DFT results

- vacancy-compensated Gd-doped Hf0.75Zr0.25O2 in the antipolar Pbca structure, 12.5% Gd on cation sites, 3.12% V_O on O sites, relaxed lattice parameters and positions (zero stress), one Hf21Zr7Gd4O62 SQS, no configurational averaging: r2SCAN+rVV10 (remark: not checked against measurements) smallest pseudocubic lattice constant 5.060 Å, bpc (apc ≤ bpc ≤ cpc) 5.125 Å, longest edge of the pseudocubic cell 5.262 Å
- gas-phase conversion of SiF(OCH3)3 to Si(OCH3)4 via protonolysis by CH3OH with release of HF: ωB97M-V//ωB97X-D3(BJ) Eckart tunneling coefficient of the highest-lying transition state at 100 °C 1.2, Eckart tunneling coefficient of the highest-lying transition state at 200 °C 1.1, Eckart tunneling coefficient of the highest-lying transition state at 300 °C 1.1, Eckart tunneling coefficient of the highest-lying transition state at 400 °C 1